First-principles data

[r²SCAN] LaYScZn [P4mm, No. 99]: normalized volume derivative of the magnetic moment, (V/M)(dM/dV) = 0.68, hydrostatic bulk modulus = 45.8 GPa
[r²SCAN+rVV10] NaCaCl₃ [R-3, No. 148]: effective mass of electrons in the (001) plane = 0.43 m_e, electron effective mass along c = 0.47 m_e
[r²SCAN] Pr2NCl3 [Ibam]: occupation n_5d per Pr atom = 1.5, mean energy of the filled praseodymium 5d states measured from the valence band edge = -2.05 eV, occupation n_2p per N atom = 4.0, mean energy of the filled nitrogen 2p states measured from the valence band edge = -0.49 eV, occupation n_3p per Cl atom = 5.5, mean energy of the filled chlorine 3p states measured from the valence band edge = -2.80 eV
[r²SCAN] ScMgZn4 [F-43m]: average QTAIM atomic volume of Sc = 12.7 Å^3, average QTAIM atomic volume of Mg = 6.6 Å^3, average QTAIM atomic volume of Zn = 19.7 Å^3
[r²SCAN+U] Ag₂CuMnO₄ [P2/m, No. 10]: C46 = 0.3 GPa
[r²SCAN] Hf₄MoC₃N₂ [R-3m, No. 166]: real part ε_1 of the complex permittivity for 633 nm light = -6.8, ε_2 at 633 nm = 10
[r²SCAN] ScNi₁₂Sn₃ [P4/mmm, No. 123]: occupation n_3d per Sc atom = 2.1, occupied Sc 3d band center relative to the Fermi level = -2.50 eV, occupation n_3d per Ni atom = 8.9, occupied Ni 3d band center relative to the Fermi level = -1.79 eV, occupation n_5s per Sn atom = 1.5, occupied Sn 5s band center relative to the Fermi level = -8.55 eV
[r²SCAN+rVV10] C₁₅H₂₀N₄ [C2/m, No. 12]: m_e* (6° from a*) = 12 m_e, m_e* along b = 15 m_e, electron effective mass along a direction 6° from [001] = 40 m_e
[r²SCAN] YCuGe [P6₃/mmc, No. 194]: bare conduction-electron plasma energy E_p = 2.65 eV, unscreened plasma energy (minimum over polarisation directions) = 1.80 eV, lowest plasmon frequency = 14.72 eV, Q_LSP (−ε′/ε″) at 633 nm = 0.40, solar energy absorption of an opaque layer = 47 %, visible light transmittance of a 10 nm film = 36 %
[r²SCAN] Sr₂Zn₆Si₃ [P-62m, No. 189]: C11 = 145 GPa, C12 = 42.2 GPa, C13 = 24.2 GPa, C33 = 141 GPa, C44 = 42.2 GPa
[r²SCAN shifted to the HSE06 gap] Ge₂ON₂ [Imm2, No. 44]: direct absorption onset at α = 1 μm⁻¹ = 4.66 eV, calculated optical absorption onset relative to E_g = 0.41 eV, direct absorption onset at α = 10 μm⁻¹ = 5.45 eV, direct absorption coefficient at 589 nm = 0.00 per μm, maximum theoretical PV efficiency for a 0.5-micrometer-thick absorber (direct absorption only) = 0.0 %
[r²SCAN] V₃Ni₄Pt [I4/mmm, No. 139]: C11 = 296 GPa, C12 = 216 GPa, C13 = 174 GPa, C33 = 334 GPa, C44 = 137 GPa, C66 = 147 GPa
[r²SCAN+rVV10] TlCrGeSe₃ [P2₁/m, No. 11]: mean atomic volume = 24.6 Å3/atom
[r²SCAN+rVV10] SnP2O6 [Pbca]: occupation n_5s per Sn atom = 1.7, mean energy of the filled tin 5s states measured from the valence band edge = -2.96 eV, occupation n_5p per Sn atom = 1.0, mean energy of the filled tin 5p states measured from the valence band edge = -3.62 eV, occupation n_3p per P atom = 1.1, mean energy of the filled phosphorus 3p states measured from the valence band edge = -6.65 eV
[r²SCAN] Y2Pt4Al5 [Fmmm]: mean atomic volume = 18.2 Å3/atom
[r²SCAN] Ba₆PtCuAu₂ [R3, No. 146]: modulus of elasticity in shear = 9.1 GPa, Young's modulus = 23.8 GPa, Poisson's ratio ν = 0.31, crystallographic density D_x = 5.76 g/cm3, hydrostatic bulk modulus = 21.0 GPa, elastic anisotropy index Aᵁ = 0.21